Calculated properties

monoclinic Li2B2Se3S (No. 5)
functional: RPA@r2SCAN
excess enthalpy over a mechanical mixture of I-42d LiBSe2 and I-42d LiBS2: 4.861 meV/atom